First-principles data

When the reaction (CH3)2NNH2* → N(CH3)2* + NH2* on Mo(110) precovered with 4.5 N(CH3)2 per nm² (in-plane cell area 1.12 nm²) is calculated with rev-vdW-DF2 (remark: this method missed its lab check on clean surfaces' barriers; the layer rearranges into a higher form than its reference, and a lower one may exist; any barrier to entering the layer is left out; only an estimate, as no saddle converged), the energy of the transition state relative to the gas-phase reactant is 0.13 eV.

When the reaction Ru(EtCp)2* → Ru(EtCp)* + (EtCp)* on Ru(0001) precovered with 7.5 CO per nm² (in-plane cell area 1.59 nm²) is calculated with RPBE//rev-vdW-DF2 (remark: any barrier to entering the layer is left out; DFT didn't follow the whole path), the energy of the transition state relative to the gas-phase reactant is 3.08 eV.

We ran RPBE//rev-vdW-DF2 on the reaction Ir(CH2CHCHCH2)(Cp)* → Ir(cyclo[CCHCHCHCH])(CH2CHCHCH2)* + H* on Ir(211) precovered with 7.7 NH per nm² (in-plane cell area 1.82 nm²) (remark: any barrier to entering the layer is left out) and found that its energy of the transition state relative to the gas-phase reactant is 2.15 eV.